Simulation summary

Sr3Si2As4 (space group C2/c) (carriers: electrons) was studied in full matrix elements in PBEsol, on HSE06's bands, where its electron mobility from full matrix elements equals 87 cm²/(V s).